DFT (r2SCAN) predicts that CsF7Sc2 in Cmmm, No. 65 has a harmonic mean of the directional hole effective masses of 2.747 m_e. DFT (r2SCAN) predicts that Hg3Cd5S5Se3 in P3m1 (remark: without LO-TO splitting) has a maximum zone-center phonon frequency (no LO-TO splitting) of 287 cm⁻¹. DFT (LDA) gives Cs2F6RbRh in R-3, No. 148 an elastic stiffness constant C44 of 26.82 GPa, a frequency of the highest optical mode at Γ in the computed cell of 567.9 cm⁻¹, a ΔE_mix vs. R-3 Cs3RhF6 and R-3 Rb3RhF6 of -27.09 meV atom⁻¹, a polycrystalline Poisson's ratio ν (Hill average) of 0.421, a longitudinal wave speed c_L in a polycrystal of 3.389 km/s and a transverse acoustic velocity v_T in polycrystalline form of 1.249 km/s. MACE-MPA-0 (machine-learned potential) predicts that LaOSbTa in P4/nmm, No. 129 has a lowest zone-center optical phonon frequency (negative if imaginary) of 69.78 cm⁻¹. hybrid DFT (HSE06) predicts that PdSn in P63/mmc, No. 194 has a lowest zone-center optical phonon frequency (negative if imaginary) of 106.1 cm⁻¹. DFT (r2SCAN) gives orthorhombic GeNi in Pnma, No. 62 (+0.8% (010) biaxial strain) an electronic density of states near the Fermi level (within about 0.2 eV) of 0.312 states/eV per atom, a strain energy per atom of 0.734 meV atom⁻¹ and a mean in-plane normal stress in the tension-positive convention of 1.016 GPa. DFT-PBEsol gives NiSbSc2 in Amm2, No. 38 a transverse acoustic velocity v_T in polycrystalline form of 2.950 km/s and an elastic-constant Debye temperature T_D of 363.6 K. DFT-PBEsol gives AlO6ScZn3 in R3m, No. 160 (remark: doubtful) a κ_ph ∥ c at 300 K of 8.723 W/(m K). DFT (LDA) predicts that NiAs-type MgSe has an energy relative to zinc blende of -48.82 meV atom⁻¹. hybrid DFT (HSE06) gives HgMg2O5Zn2 in R3m, No. 160 (at 3 GPa) a calculated E_g (direct) of 1.267 eV. r²SCAN-L gives C2Nb4SiSn in P-6m2, No. 187 an electronic density of states near the Fermi level (within about 0.2 eV) of 0.501 states/eV per atom. M06-HF predicts that Ga2NP in Pmc21, No. 26 has a calculated energy band gap of 6.21 eV. r²SCAN+SOC gives HfNNb2 in P4/nmm, No. 129 (+1% (001) biaxial strain) an average volume per atom of 15.2 Å³/atom. DFT (LDA) predicts that SnSi5 in Imm2 (remark: doubtful: it includes the strain energy of another functional's geometry) has an E_form of 0.07 eV/atom. hybrid DFT (HSE06) predicts that F6InNaSn in P312, No. 149 (-0.5% (0001) biaxial strain) has a lowest zone-center optical phonon frequency (negative if imaginary) of 48.44 cm⁻¹. EV93 predicts that CsH2RbSe2 in Pm, No. 6 has an average high-frequency dielectric constant of 2.795 and a mean long-wavelength refractive index of 1.672.